Formula; Symmetry; Case; Method; Closest S-Ni contact [Å]; off-center displacement of S from the vacancy at the nearest ideal Si site [Å]
Ni2Si; Pnma; S trapped at a vacancy of Si, S next to 9 Ni; DFT (r2SCAN); 2.21; 0.12